COOH(ads) on Ru(0001) at a preadsorbed hfac coverage of 1.3 nm⁻², 1.59 nm² cell, hfac: hexafluoroacetylacetonate / optB88-vdW//rev-vdW-DF2 (remark: the same calculation in rev-vdW-DF2 missed its lab check on clean surfaces) / energy of formation from H2O(g), CH4(g) and H2(g): 0.84 eV